{"compound": "NbMoS2Se2", "space_group": "P-6m2", "system": "neutral Mo vacancy, 24-site supercell, all Δμ = 0 relative to the elemental phases", "method": "MACE-MPA-0 (machine-learned potential)", "remark": "doubtful: it includes the strain energy of another functional's geometry", "defect formation enthalpy ΔHf [eV]": 3.97}
{"compound": "AgIn", "space_group": "C2/m", "system": "(100) surface, 4.9 Å film", "method": "DFT-PBE", "surface energy [J/m^2]": 0.49}
{"compound": "(11-20) ordered Cd0.4Zn0.6S surface", "space_group": "R3m", "system": "5.9 Å thick", "method": "DFT-PBEsol", "ionisation energy [eV]": 6.10}
{"compound": "ordered In0.375Ga0.625N", "space_group": "P3m1", "system": "neutral Ga vacancy (site 1 of 5), 48-atom simulation cell", "method": "DFT (LDA)", "calculated E_LUMO − E_HOMO [eV]": 0.000}
{"compound": "B2 LaZn", "system": "Zr atom occupying a La lattice site, 1 out of 16", "method": "DFT-PBE", "mean density of states in a window of roughly ±0.4 eV centred on EF [states/eV per atom]": 0.980}
{"compound": "(11-20) Sr2CaF6 surface", "space_group": "P-3m1", "system": "3.9 Å thick", "method": "DFT (LDA)", "mean nearest-neighbor separation [Å]": 2.270, "distance between the top and bottom atomic planes of the slab [Å]": 2.112, "shortest interatomic distance [Å]": 2.200}
{"compound": "beta-brass (CuZn)", "system": "(110) slab, 12.4 Å thick", "method": "DFT-PBE", "mean density of states in a window of roughly ±0.2 eV centred on EF [states/eV per atom]": 0.281}
{"compound": "InBP2", "space_group": "P3m1", "system": "Zn atom occupying an In lattice site, 1 out of 9", "method": "DFT-PBEsol", "remark": "doubtful: the average over energy may be far from the value at the Fermi level itself, and can even change the other way", "mean density of states in a window of roughly ±0.4 eV centred on EF [states/eV per atom]": 0.148}
{"compound": "Sb2S3", "space_group": "R-3m", "system": "two-dimensional crystal, layer count 1", "method": "PET-MAD-S 1.6+D3(BJ) (machine-learned potential)", "energy of cleavage [J/m^2]": 0.36}
{"compound": "(110) AuIn4 surface", "space_group": "Ccce", "system": "5.7 Å thick", "method": "DFT-PBE", "mean nearest-neighbor separation [Å]": 2.837, "distance between the top and bottom atomic planes of the slab [Å]": 3.362, "shortest interatomic distance [Å]": 2.781}
{"compound": "Ni6CuIn3Au2", "space_group": "Pmm2", "method": "PET-OMat-S (machine-learned potential)", "arithmetic mean of the Voigt and Reuss shear moduli [GPa]": 39.81, "VRH Young's modulus [GPa]": 107.3, "highest Γ-point phonon frequency of the simulation cell [cm-1]": 259.1, "Poisson's ratio νH in the Hill approximation": 0.348, "longitudinal wave velocity of the polycrystalline aggregate [km s⁻¹]": 4.192, "transverse wave speed cT in a polycrystalline solid [km s⁻¹]": 2.023}
{"compound": "YLuCl6", "space_group": "C2", "system": "two-dimensional crystal, 3-layer-thick film", "method": "r2SCAN+D3(BJ)-ATM", "EA [eV]": 3.21}
{"compound": "(010) InGaAlAs3 surface", "space_group": "Imm2", "system": "8.3 Å thick", "method": "PBE0@PBE", "EA [eV]": 3.37}
{"compound": "In2GaAs3", "space_group": "P3m1", "method": "DFT (LDA)", "heat of formation [eV/atom]": -0.21}
{"compound": "Si3C5", "space_group": "P-43m", "method": "DFT (LDA)", "transverse wave speed cT in a polycrystalline solid [km s⁻¹]": 8.290, "elastic-constant Debye temperature TD [K]": 1301}
{"compound": "KLiTe", "space_group": "P4/nmm", "system": "neutral Te vacancy, in-plane strain: +1.5% biaxial, plane: (001), cell size: 24 atoms, μi = μi(pure element)", "method": "DFT-PBEsol", "defect formation enthalpy ΔHf [eV]": 3.92}